First-principles data

[HSE06] C13H15Cl4NO4 [P21]: computed bandgap = 4.61 eV